Computed values

compound  space group  theory  result
Ni₆Gd₃Si₂  Im3̄m  r2SCAN  density 8.69 g/cm³; energy above competing phases -2 meV/atom; cohesive energy 5.05 eV/atom; states at Fermi level 0.27 per eV per atom
stannite SnBeCu₂S₄  -  r2SCAN  density 4.34 g/cm³; energy above competing phases 26 meV/atom; cohesive energy 3.94 eV/atom
CdMgPbO₄  P4₁22  r2SCAN  density 7.22 g/cm³; energy above competing phases -4 meV/atom; cohesive energy 4.08 eV/atom
Sn₇RhGa₁₆O₃₂  Cm  r2SCAN  density 5.15 g/cm³; energy above competing phases 149 meV/atom; cohesive energy 4.70 eV/atom
Zr4Sb2O11  C2/c  r2SCAN  density 5.07 g/cm³; energy above competing phases 101 meV/atom; cohesive energy 6.43 eV/atom
Ra3SiO5  I4/mcm  r2SCAN  density 8.01 g/cm³; energy above competing phases -3 meV/atom; cohesive energy 5.61 eV/atom
GdCa₂O₃  P3̄m1  r2SCAN  density 5.65 g/cm³; energy above competing phases 73 meV/atom; cohesive energy 5.89 eV/atom; states at Fermi level 0.17 per eV per atom
Mg₄Cu₈Ge₄Te₁₅Cl  Cm  PBEsol  density 5.34 g/cm³; energy above competing phases 86 meV/atom; states at Fermi level 0.29 per eV per atom